First-principles data

diamond cubic Si (space group Fd-3m), Ge on Si's site next to a vacancy of Si, charge 0 by DFT-r2SCAN (remark: such values missed their lab check; the ground state's spin is unsure; one k-point can split like atoms by about 0.3 eV; the frozen core may make Si's shifts 10 to 20% too large) => initial-state chemical shift of the silicon 2p binding energy for one atom 2.5 Å from the centre of the defect, referenced to the perfect lattice 0.38 eV, initial-state Si 2p BE shift vs. pristine bulk (one atom at 2.7 Å from the defect center, lower-valued of 2 distinct environments there) 0.35 eV, initial-state Si 2p core-level binding energy shift relative to the pristine crystal for an atom 2.7 Å from the defect center (higher value of 2 inequivalent site types at that distance) 0.53 eV, initial-state chemical shift of the silicon 2p binding energy for one atom 3.0 Å from the centre of the defect, referenced to the perfect lattice 0.23 eV, initial-state contribution to the Si 2p XPS binding-energy shift from the pristine crystal, averaged over 2 atoms 3.1 Å from the defect centre -0.07 eV, initial-state contribution to the Si 2p XPS binding-energy shift from the pristine crystal, averaged over 2 atoms 3.7 Å from the defect centre 0.23 eV
4H-carborundum (space group #186), O_i–N_C, 4H, q = -1, C site (4 × Si at 1.89 Å) by DFT-r2SCAN (remark: such values missed their lab check; the frozen core may make Si's shifts 10 to 20% too large) => initial-state contribution to the Si 2p XPS binding-energy shift from the pristine crystal, averaged over 2 atoms 1.5 Å from the defect centre 0.03 eV, initial-state chemical shift of the silicon 2p binding energy for one atom 2.5 Å from the centre of the defect, referenced to the perfect lattice 0.01 eV, initial-state chemical shift of the silicon 2p binding energy for one atom 2.6 Å from the centre of the defect, referenced to the perfect lattice -0.08 eV, initial-state chemical shift of the silicon 2p binding energy for one atom 2.7 Å from the centre of the defect, referenced to the perfect lattice -0.47 eV, initial-state chemical shift of the silicon 2p binding energy for one atom 2.8 Å from the centre of the defect, referenced to the perfect lattice -0.29 eV, initial-state contribution to the Si 2p XPS binding-energy shift from the pristine crystal, averaged over 2 atoms 3.7 Å from the defect centre -0.35 eV
quartz (silicon(IV) oxide) (space group #154), Ga_Si–C_Si, charge state -1 by DFT-r2SCAN (remark: such values missed their lab check) => initial-state chemical shift of the silicon 2p binding energy for one atom 3.9 Å from the centre of the defect, referenced to the perfect lattice -1.20 eV, initial-state chemical shift of the oxygen 1s binding energy for one atom 4.2 Å from the centre of the defect, referenced to the perfect lattice -0.55 eV, initial-state chemical shift of the silicon 2p binding energy for one atom 4.4 Å from the centre of the defect, referenced to the perfect lattice -1.16 eV
beta-trisilicon tetranitride (space group #176), N_i center, charge state -1, at the N site coordinated by 3 Si at 1.73–1.74 Å by DFT-r2SCAN (remark: such values missed their lab check; the frozen core may make Si's shifts 10 to 20% too large) => initial-state chemical shift of the silicon 2p binding energy for one atom 4.0 Å from the centre of the defect, referenced to the perfect lattice -0.76 eV